Calculated properties

[HSE] NpNa5O6 (C2/m, #12) (remark: doubtful): hole eff. mass (directional harmonic avg.) = 3.241 m0
[HSE06+D3] C5H8Te3 (C2/c): effective mass of electrons = 1.02 m0